Calculated properties

tetragonal CoPd5As [P4/mmm]
functional: r2SCAN
optical absorption per unit volume of a small spherical particle in water between 400 and 700 nm: 14 μm²/μm³
optical absorption per unit volume of a small spherical particle in water between 700 and 1350 nm: 4.0 μm²/μm³

Zr2Ga [I4/mcm]
functional: r2SCAN
optical absorption per unit volume of a small spherical particle in water between 400 and 700 nm: 18 μm²/μm³
optical absorption per unit volume of a small spherical particle in water between 700 and 1350 nm: 6.8 μm²/μm³

hexagonal Nb2V3Rh [P6_3/mmc]
functional: r2SCAN
optical absorption per unit volume of a small spherical particle in water between 400 and 700 nm: 10 μm²/μm³
optical absorption per unit volume of a small spherical particle in water between 700 and 1350 nm: 3.4 μm²/μm³

orthorhombic Cu2Au8Zn3 [Cmmm]
functional: r2SCAN
optical absorption per unit volume of a small spherical particle in water between 400 and 700 nm: 22 μm²/μm³
optical absorption per unit volume of a small spherical particle in water between 700 and 1350 nm: 2.0 μm²/μm³